Calculated properties

| compound | space group | case | theory | DOS near E_F (about ±0.2 eV) [states/eV per atom] |
|---|---|---|---|---|
| RhNi2Cu2Al5 | P4mm | -1% biaxial strain in the (001) plane | HSE12s | 0.227 |